We ran optB88-vdW on HfAg5 (P4/mmm) ((001) in-plane biaxial strain of +2%, no out-of-plane cell relaxation) and found that its DOS within ~0.2 eV of E_F is 0.589 states/eV per atom, its strain energy per atom is 9.037 meV/atom and its direction-averaged in-plane stress σ_ip (positive for tension) is 3.503 GPa.